formula  symmetry  theory  hole density-of-states effective mass [m₀]  VB1–VB2 splitting at the VBM [eV]  minimum splitting between the top two valence bands near the VBM [eV]
Sr2BN2I  P-6m2  r2SCAN+rVV10  11.97  0.49  0.24